Crystal	Symmetry	System	Theory	Remark	Result
N₂H₄(ads) → 2 NH₂(ads) on Ir(211)	-	-	RPBE//rev-vdW-DF2	-	activation barrier relative to the adsorbed reactant 0.14 eV; transition-state level on the energy profile, with the gas-phase reactant as zero -1.09 eV
Si(CH3)3(OH) adsorbed on Mo(110)	-	-	detailed balance with unit sticking on rev-vdW-DF2	this method missed its lab check on binding energies	log10 k_des(200 °C) in s⁻¹ 6.5; log10 k_des(300 °C) in s⁻¹ 8.2; log10 k_des(400 °C) in s⁻¹ 9.4
clean W(110)	-	reaction HfCpCl3 → C5H4Cl3Hf* + H* (by C-H scission; HfCpCl3 = trichloro(cyclopentadienyl)hafnium) at a full inhibitor layer of butanethiol (bound by BuSH → C4H9* + S* + ½ H2; 2.7 per nm²), 1.48 nm² cell	r2SCAN+rVV10	the inhibitors move aside, over an unknown barrier	atoms-in-molecules (AIM) charge of the reacting W atom at the transition state 0.30 e; atoms-in-molecules (AIM) charge of the reacting C atom at the transition state -0.33 e; atoms-in-molecules (AIM) charge of the reacting H atom at the transition state -0.11 e
Ag	Fm-3m	jump of one solute In atom into a neighboring Ag vacancy, 2.9 Å jump with fractional vector 0, 0.5, 0.5	RPBE + a wind-force scattering model	the same calculation in r2SCAN missed its lab check	electromigration wind-force coefficient K, Z*_wind × ρ, with j parallel to the jump vector (negative = force in the direction of electron flow) -279 μΩ-cm
low quartz (SiO₂)	-	C–H defect pair (C_O–Hᵢ), charge 0, spin 1/2, about C1 symmetry, nucleus: H with 1 C at 1.08 Å, part of the defect, 1.08 Å from the atom with the most spin	r2SCAN on HSE06 geometries	-	¹H isotropic hyperfine coupling constant -57.6 MHz; T(¹H) (A∥ = A_iso + 2T) -18.4 MHz; Voronoi spin population of the atom 0.064 electrons
hydroxylated monoclinic HfO2(-111), with 2.3 terminal OH and 2.3 bridging OH per nm²	-	band of the O-H stretch of hydrogen-bonded OH bonded to two Hf (the lower in wavenumber of 2 such; one mode per cell) at the reacting site after the step O-H* + HfI4 → O-HfI3* + HI, 1.3 nm² cell	rev-vdW-DF2	not checked against measurements; the product may have lower forms	IR intensity per cell with the field normal to the surface 29 km/mol
amorphous Al₂O₃ bearing 7.2 OH groups per square nanometer	-	C atom (bonded to H and 2 O) of intact adsorbed HCOOH, coverage 0.90 per nm²	r2SCAN on r2SCAN+rVV10 geometries	one small patch, and a learned potential made the glass; the surface is metastable, as it has a lower form; at best metastable, as a reacted form is lower	ground-state Bader charge of C 1.65 e
gas-phase reaction NbCl4Br → NbCl4 + Br	-	-	r2SCAN-D4//PBE0-D3(BJ)	not checked against measurements	reaction enthalpy for bond cleavage at 298 K 239.2 kJ/mol
bixbyite In₂O₃	-	substitutional Ga impurity at the In site (Ga_In), S6-symmetric In site, charge +2, no free-carrier scattering, 1e20 defects/cm³, 300 K, relaxation-time approximation	r2SCAN + T-matrix and Boltzmann transport	this method missed its lab check on dopants that give free carriers; the defect's scattering is probably a little low; rough, as an atom is too loosely held to be harmonic	50% accumulation frequency of the lattice thermal conductivity 1.2 THz; phonon mean free path at 50% cumulative thermal conductivity 170 nm
GaAs	F4̄3m, #216	knocked-on arsenic atom, bonded to 4 Ga, 144-atom cell at 0 K, kicked along [-0.08 -1 -0.75], 33° from pointing at a bonded neighbour, on a line that passes 0.6 Å from the As atom 4.0 Å ahead	r2SCAN molecular dynamics	-	max. KE of any other atom (E_PKA = 22.6 eV) 5.6 eV; max. KE of any other atom (E_PKA = 24.8 eV) 6.0 eV
silyl-transfer reaction TaF₅ + Si₂Cl₆ → Ta(SiCl₃)F₄ + SiCl₃F in the gas phase	-	-	ωB97X-D3(BJ)	-	entropy change of the reaction at 298 K and 1 bar 17.7 J/(mol K); ΔZPE_rxn 0.9 kJ/mol
amorphous Si₃N₄ surface with 4.3 NH₂ nm⁻² and 4.3 NH nm⁻²	-	reaction aniline → NHPh* + H* (by N-H scission, opening one of the surface's Si-N bonds), 1.16 nm² cell, gas at 10 Pa	transition-state theory on optB88-vdW//r2SCAN+rVV10	r2SCAN+rVV10 missed its lab check on sticking probabilities; its edge-sharing tetrahedra may be unusually reactive; one patch of a glass that a learned potential made; the adsorbed and transition states count from slightly different forms of the surface; the slab has a lower form	Arrhenius activation energy of the reaction from the adsorbed state at 250 °C 1.48 eV; log10 of the rate constant from the adsorbed state in s⁻¹ at 250 °C -2.4; log10 of the forward turnover frequency in s⁻¹ at 250 °C, neglecting the reverse reaction -6.8
Sr/Mo co-doped tetragonal ZrO₂ (P42/nmc) with 3.12% Sr and 3.12% Mo on the cation sites	-	stress-free, one quasi-random Zr30SrMoO64 cell	HSE	not checked against measurements	average ion-clamped dielectric constant ε∞ 4.71
Si(OSiH₃)(NH₂)₂-NHSiH₃ + HF₂⁻ reaction in water (Si–N cleavage, silicon oxynitride cluster model)	-	3 further explicit waters, etchant at 1 mol/L, associative path	ωB97M-V/C-PCM//B3LYP-D4	this method missed its lab check	ΔG(separated reactants → product complex) at 25 °C -37.8 kJ/mol
CuAu-I Ga₀.₅Al₀.₅As	-	substitutional Y impurity at the Ga site (Y_Ga), an ordered alloy	DD-RSH-CAM	-	only stable charge state q 0.00 e
ordered In₀.₇₅Al₀.₂₅As	P4̄3m, #215	substitutional Si impurity at the In site (Si_In), an ordered alloy	r2SCAN+rVV10 with HSE06 band edges	this method missed its lab check	most positive thermodynamically stable charge state 1 e; lower end of the stable charge-state range 0.00 e
GeH₄ + SiH₃N(CH₃)₂ → GeH₃N(CH₃)₂ + SiH₄ (gas-phase ligand exchange)	-	-	transition-state theory with Eckart tunneling on r2SCAN-D4//ωB97X-D3(BJ)	not checked against measurements	log10(k∞/cm³ molecule⁻¹ s⁻¹) at 100 °C -32.7; log10(k∞/cm³ molecule⁻¹ s⁻¹) at 200 °C -28.7; log10(k∞/cm³ molecule⁻¹ s⁻¹) at 300 °C -26.1; log10(k∞/cm³ molecule⁻¹ s⁻¹) at 400 °C -24.2
one F atom replacing one O atom in amorphous In-Zn oxide (In:Zn atomic ratio 1:1)	-	at an O site originally bonded to In at 2.08 Å, In at 2.12 Å, In at 2.15 Å, Fermi level at the conduction band minimum, against ½F2 and ½O2	r²SCAN	a learned potential made the glass; not checked against measurements; one site in one model; may include the glass's own relaxation; in a larger cell the conduction band may take its electrons	defect formation energy, q = -1 -0.11 eV
gas-phase reaction SnMe3(NHMe) → SnHMe3 + HN=CH2	-	-	transition-state theory on PBE0-D3(BJ)	not checked against measurements	log10 of the high-pressure-limit rate constant in s⁻¹ at 200 °C -15.1; log10 of the high-pressure-limit rate constant in s⁻¹ at 300 °C -10.1; log10 of the high-pressure-limit rate constant in s⁻¹ at 400 °C -6.7
H-passivated Si(111) surface with one H bonded to each top-layer Si	-	band of the symmetric C-H stretch of CH3 bonded to Si (3 modes per cell) at the reacting site after the step Si-H* + SiMe3(NMe2) → Si-SiMe3* + HNMe2, 1.2 nm² cell	rev-vdW-DF2	not checked against measurements; the product may have lower forms	IR intensity per cell with the field normal to the surface 13 km/mol
amorphous SiBCN with 8% H (modelled as Si28B24N54C8H10)	-	one triplet O2 molecule, at one cell's lowest site, centred 2.52 Å from the nearest atom of the undisturbed glass, closest contact O to H 2.30 Å	PBE0-D3(BJ) on r2SCAN+rVV10 geometries	not checked against measurements; the glass is a bond-switching model; the search can miss sites where the gas takes an electron or reacts	solution energy E_sol (gas-phase reference, negative = bound) -0.14 eV
the gas-phase dissociation GaCl3(NMe3) → GaCl2(NMe3) + Cl	-	-	B2GP-PLYP-D3(BJ)//ωB97X-D3(BJ)	not checked against measurements	dissociation energy at 0 K 4.57 eV
InF₃ surface with (011̄2) orientation	-	reaction In* + 3 F* + HCOOH(g) → In vacancy + InF2(HCOO)(g) + HF(g) at a top In atom (originally bonded to 6 F), 1.17 nm² cell	HSE06-D3(BJ)//r2SCAN+rVV10	r2SCAN+rVV10 missed its lab check on which materials etch	overall ΔE per removed atom 4.26 eV
H interstitial in amorphous In-Zn-O (In:Zn = 1:5)	-	150-atom sample no. 6	r2SCAN + transition-state theory	a learned potential made the glass; the activation energy is too high, to judge by measurements	log10 diffusion coefficient (cm²/s) of the defect with charge +1 at T = 100 °C -14.7; log10 diffusion coefficient (cm²/s) of the defect with charge +1 at T = 200 °C -12.0; log10 diffusion coefficient (cm²/s) of the defect with charge +1 at T = 300 °C -10.2; log10 diffusion coefficient (cm²/s) of the defect with charge +1 at T = 400 °C -9.0